crystal  space group  system  theory  remark  result
Ru2Cu3  R-3m  -1.5% biaxial strain in the (0001) plane  LAK  -  density of states within about 0.2 eV of the Fermi level 0.732 states/eV per atom
Co3Ni4Ge4  P3m1  -  AM05  doubtful: it includes the strain energy of another functional's geometry  formation energy -0.27 eV/atom
zinc-blende Si0.5Ge0.5  F-43m  (001) plane strained biaxially by -0.75%  GGA-PBEsol  -  lowest optical phonon at the zone centre (negative if imaginary) 412.9 cm⁻¹
Al2CS  R3m  (0001) plane strained biaxially by -3%  GGA-PBE  -  energy relative to the unstrained cell 25.52 meV/atom; mean in-plane stress, positive in tension -9.123 GPa
ZrBr4  P2/c  (001) plane strained biaxially by +1.5%  PET-OMat-S+D3(BJ) (machine-learned potential)  -  volume 33.2 Å³/atom
FePtPdNi  P2/m  -  LDA  -  density of states within about 0.2 eV of the Fermi level 1.099 states/eV per atom; mean Fermi velocity 2.941 10⁵ m/s; spin polarisation near the Fermi level -60.50 %; largest spin moment on one atom 2.965 μB
BeZnSeTe  P3m1  (0001) plane strained biaxially by +0.75%  PBE+D3(BJ)  -  computed smallest direct gap 1.411 eV
SrBiSbO6  P312  at a pressure of 20 GPa  GGA-PBEsol  -  hole mass (harmonic mean over directions) 2.582 m_e